Calculated properties

Within transition-state theory on optB88-vdW//r²SCAN+rVV10, hydridodimethylaluminium adsorbed on a full inhibitor layer of (dimethylamino)trimethylsilane (bound by SiMe3(NMe2) + H* → SiC3H9* + C2H7N; 2.8 per nm²), less one molecule per cell, on amorphous SiO2 surface with an OH density of 4.1 nm⁻² (1.45 nm² supercell, gas pressure 10 Pa) (remark: not checked against measurements; one patch of a glass that a learned potential made; the slab has a lower form; with estimated vibrations) is found to have a common logarithm of the fraction of sites occupied by the intact molecule at equilibrium at 250 °C, disregarding reactions of -5.3. The reaction [C6H6O3P]* + HfCl4 → Cl* + [C6H6O3P]HfCl3* at a full inhibitor layer of phenylphosphonic acid (bound by PhPO3H2 + OH* → PC6H5O3* + H* + H2O; 3.3 per nm²) on amorphous HfO2 surface with an OH density of 6.7 nm⁻² (1.19 nm² supercell, gas pressure 10 Pa) was studied in transition-state theory on ωB97M-V//r²SCAN+rVV10 (remark: not checked against measurements; from a constrained structure, not a true saddle; in the adsorbed product the ligand only bridges to the surface; one patch of a glass that a learned potential made; the top may be a constrained point on the way into the layer; the top of the way in, as none of the reaction's own was located; with estimated vibrations), where its common logarithm of the rate coefficient for the reverse process (per second) at 250 °C equals 4.6. Within rev-vdW-DF2//r²SCAN+rVV10, tris(cyclopentadienyl)lanthanum adsorbed on a full inhibitor layer of butanethiol (bound by BuSH → C4H9S* + ½ H2; 5.6 per nm²) on TiN (100), bare (1.78 nm² surface unit cell) (remark: not checked against measurements; the reference layer relaxed to a lower form) is found to have a molecular ΔE_ads (negative for binding) of -0.62 eV. Bis(acetylacetonato)dicarbonylruthenium adsorbed on a full inhibitor layer of butanethiol (bound by BuSH → C4H9S* + ½ H2; 5.7 per nm²), less one molecule per cell, on bare Ru(0001) (1.57 nm² cell) was studied in r²SCAN+rVV10, where its nearest molecule-to-inhibitor H-H distance equals 2.13 Å, its h(Ru) of the precursor above the uppermost heavy atom of the unperturbed layer equals 2.1 Å and its Bader net charge of the adsorbate equals -0.02 e. Within transition-state theory on optB88-vdW//r²SCAN+rVV10, the reaction Ru(PhEt)(Et-chd) → Ru(PhEt)* + Et-chd* (Ru(PhEt)(Et-chd) = (1-ethyl-1,4-cyclohexadiene)(ethylbenzene)ruthenium) at a full inhibitor layer of 3-hexyne (bound by hexyne → C6H9* + ½ H2; 2.7 per nm²) on clean Cu(111) surface (1.48 nm² supercell, gas pressure 10 Pa) (remark: not checked against measurements; a surface atom is drawn up, over an unknown barrier; from a constrained structure, not a true saddle; the final products' energy is unknown; with estimated vibrations) is found to have a log₁₀ of the net reaction rate per surface site (s⁻¹) at 150 °C, side reactions ignored of -30.3, a log₁₀ of the net reaction rate per surface site (s⁻¹) at 250 °C, side reactions ignored of -24.4 and a log₁₀ of the net reaction rate per surface site (s⁻¹) at 350 °C, side reactions ignored of -20.4. Within transition-state theory on r²SCAN+rVV10, the reaction [C6H6N]* + AlCl3 → Cl* + [C6H6N]AlCl2* at a full inhibitor layer of aniline (bound by aniline → C6H6N* + ½ H2; 2.7 per nm²) on clean W(110) surface (1.48 nm² supercell, gas pressure 10 Pa) (remark: not checked against measurements; the product can fall back, so it assumes a further step that takes 1 s; with estimated vibrations) is found to have a log₁₀ of the net reaction rate per surface site (s⁻¹) at 150 °C, side reactions ignored of -3.5, a log₁₀ of the net reaction rate per surface site (s⁻¹) at 250 °C, side reactions ignored of -2.8 and a log₁₀ of the net reaction rate per surface site (s⁻¹) at 350 °C, side reactions ignored of -2.4.